Relaxed structures from a DFT study of the aqueous cleavage of the Si-C bond of Si(OSiH3)(OH)2-CH3 (a cluster model of a low-k organosilicate) by NH2O⁻; 3 further explicit waters

They can include metastable forms and fragments. Learned potentials proposed many of the starting structures.

The reactants' complex (1 C, 16 H, 1 N, 7 O and 2 Si atoms, charge -1, singlet), relaxed in B3LYP-D4 in a continuum of water:
27
pbc="F F F"
O -1.913 1.289 -0.139
Si -1.172 -0.008 0.586
O 0.413 0.213 0.723
O -1.476 -1.324 -0.395
Si -0.848 -2.691 -1.035
C -2.052 -0.31 2.191
O 1.82 -0.452 -1.366
N 1.256 0.246 -2.476
O -0.054 2.586 -1.705
O 1.763 -1.112 2.571
O 1.307 2.691 0.76
H -1.335 1.798 -0.761
H 1.277 -0.166 -0.563
H -0.371 -2.448 -2.421
H 0.28 -3.206 -0.218
H -1.913 -3.724 -1.082
H -1.674 -1.226 2.673
H -1.899 0.53 2.889
H -3.137 -0.432 2.036
H 0.728 -0.445 -3.02
H 2.053 0.508 -3.064
H 0.473 2.818 -0.908
H 0.392 1.754 -2.034
H 1.584 -0.658 3.406
H 1.233 -0.606 1.886
H 0.995 1.734 0.796
H 2.27 2.64 0.671

The products' complex (1 C, 16 H, 1 N, 7 O and 2 Si atoms, charge -1, singlet), relaxed in B3LYP-D4 in a continuum of water:
27
pbc="F F F"
O 1.179 -1.13 -0.046
Si 0.361 -0.618 -1.291
O 1.319 -0.492 -2.631
O -0.377 0.831 -1.073
Si -1.386 1.902 -0.367
C 2.425 2.544 -0.001
O -0.845 -1.674 -1.812
N -1.916 -1.871 -0.869
O 0.721 -0.09 2.31
O 0.465 -3.419 1.111
O -1.899 -1.061 1.881
H 2.748 1.52 -0.231
H 0.925 -0.107 -3.428
H -2.791 1.434 -0.468
H -1.26 3.199 -1.076
H -1.043 2.1 1.061
H 3.293 3.15 0.296
H 1.953 2.986 -0.89
H 1.696 2.516 0.822
H -2.756 -1.533 -1.348
H -2.021 -2.888 -0.809
H 0.752 0.874 2.232
H 0.942 -0.435 1.387
H 0.732 -2.571 0.65
H -0.348 -3.178 1.582
H -1.013 -0.69 2.088
H -1.854 -1.299 0.923

An intermediate (1 C, 16 H, 1 N, 7 O and 2 Si atoms, charge -1, singlet), relaxed in B3LYP-D4 in a continuum of water:
27
pbc="F F F"
O -0.01 -1.42 0.663
Si -0.96 -0.026 0.391
O -1.508 0.838 1.743
O -2.45 -1.03 0.43
Si -3.529 -1.703 -0.571
C -1.256 0.589 -1.363
O 0.579 0.948 0.455
N 1.399 0.859 1.619
O 2.217 -1.781 -0.963
O 2.448 1.009 -1.455
O 3.86 1.84 0.917
H -0.552 -2.213 0.773
H -2.365 0.507 2.044
H -4.393 -0.692 -1.245
H -4.423 -2.612 0.197
H -2.883 -2.511 -1.646
H -2.255 1.049 -1.439
H -1.243 -0.264 -2.063
H -0.514 1.321 -1.712
H 1.476 -0.138 1.853
H 0.869 1.281 2.388
H 2.419 -0.854 -1.214
H 1.427 -1.691 -0.382
H 3.158 1.349 -0.875
H 1.665 1.011 -0.836
H 3.864 2.801 1.042
H 2.958 1.534 1.249
